r2SCAN run on CsScCdCl6(11-20) surface in P312, t_film = 6.7 Å finished: electron affinity (EA) = 3.71 eV
PBEsol run on KLiO(010) surface in Cmce, t_film = 9.5 Å finished: electron affinity (EA) = 2.07 eV
rev-vdW-DF2 run on Bi2O2ClBr in P4mm, two-dimensional crystal, thickness 1 layer (remark: doubtful) finished: electron affinity (EA) = 4.99 eV
LDA+U+SOC run on UB2O6 in C2, sheet, 2 layers finished: electron affinity (EA) = 4.86 eV
r2SCAN+D3(BJ) run on HfSnS4 in P21/m, sheet, 1 layer finished: electron affinity (EA) = 5.19 eV
rVV10 run on YFBr2 in Immm, two-dimensional crystal, thickness of 2 layers finished: electron affinity (EA) = 3.98 eV
r2SCAN+rVV10+SOC run on ReTe2 in P-1, sheet, 2 layers finished: electron affinity (EA) = 3.86 eV
PBEsol run on RbCaSb, (100) film, about 11 Å thick, with Mg for the outermost Ca finished: electron affinity (EA) = 2.81 eV
HISS run on SrSbS2I(010) surface in P21/m, t_film = 13.1 Å finished: electron affinity (EA) = 2.87 eV
r2SCAN run on Gd2OS2 in P21/c, (010) surface, 10.4 Å film finished: electron affinity (EA) = 3.45 eV
HISS run on MgY2F8(001) surface in C2/m, t_film = 8.6 Å finished: electron affinity (EA) = 0.91 eV
HSE06+D3 run on Sb2Te3 in P-3m1, two-dimensional crystal, thickness 1 layer finished: electron affinity (EA) = 4.14 eV